{"compound": "ZnO", "system": "Cr incorporated on the Zn sublattice, charge +1, 3 unpaired electrons", "method": "PBEsol", "remark": "the force constants are rough; sensitive to a small gap between the defect's levels", "stretching force constant between Cr and O (the 2 nearest O) [eV/Å²]": 12.0, "stretching force constant between Cr and O (the 3rd to 4th nearest O) [eV/Å²]": 8.9}